Simulation summary

Task: estimate the PBEsol result for BaGa₂Si₂ (barium gallium silicide) (space group P-3m1) (in the BaAl₂Si₂ lattice).
Answer: density of states within about 0.2 eV of the Fermi level 0.252 states/eV per atom, Drude plasma energy (mean over directions) 2.949 eV, Drude plasma energy (in the basal plane) 3.235 eV, Drude plasma energy (along c) 2.273 eV, resistivity times mean free path, ρλ (mean over directions) 35.80 10⁻¹⁶ Ω m² and resistivity times mean free path, ρλ (in the basal plane) 31.32 10⁻¹⁶ Ω m²

Task: estimate the PBEsol result for ordered LaTe₀.₅S₀.₅ (space group R3m) (in the Y₂TeS lattice).
Answer: density of states within about 0.2 eV of the Fermi level 0.205 states/eV per atom, mean Fermi velocity 3.734 10⁵ m/s, Drude plasma energy (mean over directions) 1.991 eV, Drude plasma energy (in the basal plane) 2.237 eV, Drude plasma energy (along c) 1.373 eV and resistivity times mean free path, ρλ (mean over directions) 55.53 10⁻¹⁶ Ω m²

Task: estimate the PBEsol result for ordered Ni₂Ge₀.₅Si₀.₅ (space group P4/mmm).
Answer: density of states within about 0.2 eV of the Fermi level 0.364 states/eV per atom

Q: What does PBEsol give for intermetallic Ca₂Au₃Ga (space group Pmm2) (remark: doubtful)?
A: The density of states within about 0.2 eV of the Fermi level is 0.481 states/eV per atom.

Task: estimate the vdW-DF-cx result for IrPdO₂ (iridium palladium oxide) (space group R-3m).
Answer: density of states within about 0.2 eV of the Fermi level 0.309 states/eV per atom and mean Fermi velocity 3.008 10⁵ m/s

Q: What does PBEsol give for intermetallic FeIr₂Rh (space group I-4m2) (under 4 GPa pressure)?
A: The density of states within about 0.2 eV of the Fermi level is 1.074 states/eV per atom, the mean Fermi velocity is 3.674 10⁵ m/s, the spin polarisation near the Fermi level is 1.88 % and the largest spin moment on one atom is 2.419 μB.

Q: What does LDA+SOC give for Zr6GaZn (space group P-6m2)?
A: The density of states within about 0.2 eV of the Fermi level is 1.075 states/eV per atom.

Task: estimate the AM05 result for rock-salt ZrN (space group Fm-3m) (-1.6% biaxial strain in the (110) plane).
Answer: density of states within about 0.2 eV of the Fermi level 0.324 states/eV per atom and mean Fermi velocity 10.20 10⁵ m/s

Q: What does r2SCAN give for Ni3Sn-type LaAl₃ (remark: doubtful)?
A: The density of states within about 0.2 eV of the Fermi level is 0.288 states/eV per atom.

Task: estimate the MS-PBEl result for LaOs2Al2B (space group P4/mmm).
Answer: density of states within about 0.2 eV of the Fermi level 0.337 states/eV per atom

Task: estimate the HISS+SOC result for intermetallic PdIn₆ (space group P4/mmm).
Answer: density of states within about 0.2 eV of the Fermi level 0.367 states/eV per atom

Q: What does LDA give for Pb₂MnO₃ (lead manganese oxide) (space group Immm) (remark: not the ground state)?
A: The density of states within about 0.2 eV of the Fermi level is 0.223 states/eV per atom, the spin polarisation near the Fermi level is -6.52 % and the largest spin moment on one atom is 3.139 μB.